Relaxed structures from a DFT study of one Nb atom on free-standing monolayer h-BN with a 21.8° tilt boundary of pentagons and heptagons, with N-N bonds

They can include metastable forms and reference structures, such as a clean host or a free molecule. Learned potentials proposed many of the starting structures, and made any amorphous part.

A slab (B48N48Nb, net moment 3 μB), relaxed in r2SCAN+rVV10:
97
Lattice="13.253 0 0 0 19.338 0 0 0 14" pbc="T T F"
Nb 12.043 18.076 4.826
N 2.932 0.011 7.036
N 9.548 0.012 6.973
B 10.406 18.223 6.973
N 11.812 18.634 7.027
N 5.168 0.726 7.214
N 11.787 0.724 7.231
B 3.795 1.119 7.158
B 10.409 1.103 7.208
B 3.794 18.244 7.186
N 5.166 18.635 7.233
B 1.538 0.012 7.295
B 8.162 0.005 7.287
N 9.927 16.946 7.321
N 3.302 2.408 7.392
N 3.303 16.959 7.436
B 12.824 17.642 7.372
N 7.595 17.983 7.435
N 0.968 1.371 7.45
N 7.593 1.36 7.503
B 6.184 1.688 7.474
B 12.813 1.688 7.471
N 9.926 2.376 7.524
B 8.505 16.824 7.518
B 6.185 17.666 7.453
N 0.97 17.991 7.473
B 1.877 2.532 7.551
B 8.499 2.514 7.637
B 10.899 15.944 7.647
N 12.314 16.287 7.636
B 1.879 16.83 7.579
N 5.69 3.063 7.674
N 12.315 3.052 7.719
B 4.277 3.412 7.691
B 4.278 15.948 7.707
N 5.69 16.293 7.662
B 10.902 3.391 7.781
N 8.035 15.496 7.838
N 8.032 3.849 7.915
N 1.407 3.861 7.857
B 6.62 4.133 7.943
B 13.248 4.131 7.945
B 6.623 15.221 7.907
B 13.248 15.217 7.907
N 1.406 15.497 7.862
N 3.796 4.726 8.023
N 3.796 14.634 8.033
N 10.422 14.636 8.009
N 10.422 4.709 8.096
B 2.36 4.928 8.096
B 2.36 14.431 8.102
B 8.986 14.43 8.079
B 8.985 4.915 8.155
N 6.152 5.476 8.226
N 12.778 5.47 8.241
N 6.153 13.881 8.204
N 12.778 13.879 8.205
B 4.747 5.789 8.274
B 11.373 5.779 8.314
B 4.747 13.569 8.27
B 11.372 13.571 8.26
N 8.508 13.123 8.437
N 1.881 6.235 8.453
N 8.507 6.228 8.486
B 0.459 6.531 8.507
B 7.085 6.53 8.516
B 0.459 12.824 8.492
B 7.087 12.825 8.485
N 1.88 13.123 8.45
N 4.283 7.129 8.569
N 10.909 7.122 8.596
N 4.283 12.23 8.568
N 10.909 12.232 8.56
B 2.855 7.26 8.733
B 5.193 11.087 8.748
B 11.818 11.087 8.748
B 2.855 12.099 8.732
B 9.482 12.099 8.722
B 9.481 7.256 8.758
N 6.602 7.885 8.796
N 13.228 7.885 8.792
B 5.192 8.272 8.754
B 11.818 8.269 8.762
N 6.602 11.472 8.778
N 13.228 11.472 8.785
N 4.644 9.679 8.882
N 11.27 9.679 8.884
B 0.972 8.849 9.105
B 7.598 8.851 9.109
B 3.203 9.679 9.108
B 9.829 9.68 9.108
B 0.972 10.509 9.103
B 7.599 10.51 9.098
N 2.371 8.504 9.165
N 8.996 8.505 9.174
N 2.37 10.855 9.164
N 8.997 10.856 9.156

A slab (B48N48Nb, net moment 1 μB), relaxed in r2SCAN+rVV10:
97
Lattice="13.253 0 0 0 19.338 0 0 0 14" pbc="T T F"
N 2.375 8.486 4.811
N 8.983 8.488 4.801
B 0.976 8.834 4.841
B 9.817 9.664 4.839
B 0.976 10.493 4.835
N 2.375 10.841 4.802
N 8.983 10.839 4.791
B 7.586 8.832 4.879
B 3.205 9.663 4.873
B 7.586 10.495 4.873
N 11.264 9.664 5.032
N 13.226 7.867 5.127
N 4.644 9.664 5.105
B 11.813 11.08 5.142
N 13.226 11.461 5.115
B 2.856 7.236 5.237
B 9.471 7.229 5.183
N 6.595 7.86 5.187
B 5.188 8.249 5.232
B 11.813 8.248 5.151
B 5.189 11.079 5.223
N 6.595 11.469 5.175
B 2.856 12.093 5.222
B 9.471 12.1 5.167
N 10.902 7.096 5.317
N 10.902 12.233 5.3
B 0.459 6.514 5.414
B 7.078 6.498 5.449
N 4.281 7.101 5.415
N 4.281 12.228 5.4
B 0.459 12.816 5.395
B 7.078 12.832 5.431
N 8.498 13.135 5.433
N 1.88 6.207 5.498
N 8.498 6.196 5.454
N 1.88 13.123 5.479
B 11.364 5.751 5.602
B 11.364 13.579 5.581
N 12.775 13.873 5.641
N 6.15 5.439 5.749
N 12.774 5.458 5.662
B 4.745 5.757 5.711
B 4.745 13.573 5.692
N 6.15 13.892 5.729
B 8.976 4.881 5.792
B 8.976 14.449 5.77
N 10.41 14.649 5.829
N 10.409 4.682 5.852
B 2.357 4.904 5.892
B 2.357 14.427 5.871
B 6.62 4.093 6.043
B 13.245 4.142 6.027
N 3.794 4.696 5.975
N 3.794 14.635 5.954
B 6.621 15.237 6.023
B 13.245 15.189 6.006
N 8.035 15.523 6.035
N 8.034 3.808 6.056
N 1.399 3.85 6.17
N 1.399 15.48 6.15
N 5.691 3.028 6.348
N 12.306 3.112 6.341
B 4.271 3.381 6.331
B 10.886 3.394 6.278
B 4.271 15.948 6.313
B 10.886 15.937 6.257
N 12.306 16.218 6.321
N 5.691 16.302 6.33
B 8.515 2.486 6.416
B 8.515 16.843 6.4
B 1.849 16.803 6.543
N 7.621 1.331 6.6
B 6.194 1.653 6.586
N 9.932 2.362 6.619
B 1.849 2.526 6.558
N 9.932 16.967 6.602
B 6.194 17.676 6.576
N 7.622 17.998 6.591
N 3.284 2.391 6.666
N 3.284 16.938 6.651
N 5.154 0.709 6.842
N 0.904 1.398 6.827
N 0.904 17.929 6.817
N 5.154 18.618 6.837
B 8.243 19.332 6.834
B 3.772 1.1 6.908
B 3.772 18.227 6.9
B 12.77 1.888 6.976
B 12.77 17.438 6.963
B 1.467 19.332 6.955
N 2.899 19.332 7.061
B 10.436 1.211 7.298
B 10.436 18.113 7.288
N 9.635 19.331 7.305
N 11.787 1.261 7.804
N 11.787 18.06 7.795
Nb 12.332 19.325 9.209

A slab (B48N48Nb, net moment 1 μB), relaxed in r2SCAN+rVV10:
97
Lattice="13.253 0 0 0 19.338 0 0 0 14" pbc="T T F"
Nb 12.34 0.023 4.794
N 11.79 1.274 6.217
N 11.79 18.075 6.187
N 9.638 0.002 6.696
B 10.439 1.218 6.723
B 10.438 18.122 6.694
N 2.902 -0.001 6.939
B 12.772 17.443 7.012
B 1.47 19.336 7.046
B 3.775 1.102 7.108
B 12.773 1.89 7.054
B 3.775 18.23 7.083
N 5.156 0.711 7.169
N 0.907 1.399 7.195
N 0.906 17.932 7.165
N 5.156 18.621 7.153
B 8.246 19.336 7.167
N 3.287 16.938 7.318
N 7.624 1.33 7.418
B 6.197 1.652 7.434
N 3.286 2.389 7.368
N 9.935 2.36 7.418
B 1.851 16.803 7.427
N 9.934 16.967 7.366
B 6.197 17.677 7.405
N 7.624 17.999 7.394
B 1.852 2.524 7.475
B 8.518 2.484 7.615
N 12.308 16.217 7.641
N 5.693 16.301 7.637
B 8.518 16.842 7.57
N 5.693 3.025 7.686
N 12.309 3.106 7.704
B 4.274 3.378 7.705
B 4.274 15.947 7.65
B 10.888 15.935 7.702
B 10.889 3.388 7.766
N 1.401 15.478 7.808
N 1.401 3.845 7.87
B 6.623 15.235 7.938
B 13.248 15.186 7.95
N 8.037 15.52 7.925
N 8.037 3.803 7.983
B 6.623 4.088 7.993
B 13.248 4.136 8.016
N 3.796 14.632 8.002
N 3.796 4.691 8.063
B 2.36 4.899 8.146
B 2.36 14.424 8.083
N 10.412 14.645 8.123
N 10.412 4.676 8.193
B 8.978 4.876 8.248
N 6.153 13.889 8.227
B 8.978 14.446 8.183
N 6.153 5.435 8.284
B 4.748 5.754 8.32
B 4.747 13.57 8.265
N 12.777 13.869 8.31
N 12.777 5.453 8.378
B 11.367 5.747 8.436
B 11.367 13.575 8.371
N 1.883 6.204 8.534
B 7.081 12.829 8.525
N 1.882 13.12 8.473
N 8.501 13.131 8.518
N 8.501 6.192 8.579
B 0.462 6.511 8.616
B 7.081 6.495 8.578
N 4.284 7.1 8.604
N 4.284 12.226 8.561
B 0.461 12.813 8.559
N 10.905 7.094 8.707
B 5.191 11.079 8.748
B 2.858 12.092 8.737
N 10.905 12.231 8.657
B 2.858 7.235 8.783
B 9.473 7.228 8.839
N 6.598 7.859 8.825
B 5.191 8.249 8.773
B 11.815 11.08 8.828
N 6.598 11.468 8.789
N 13.228 11.46 8.849
B 9.473 12.098 8.79
N 13.229 7.867 8.887
B 11.815 8.248 8.857
N 4.647 9.665 8.882
N 11.266 9.665 8.956
B 7.589 8.835 9.12
B 3.208 9.667 9.114
B 9.82 9.666 9.148
B 0.979 10.496 9.14
B 7.588 10.497 9.102
N 2.378 8.49 9.195
N 8.985 8.492 9.206
B 0.979 8.837 9.159
N 2.377 10.844 9.167
N 8.985 10.841 9.177
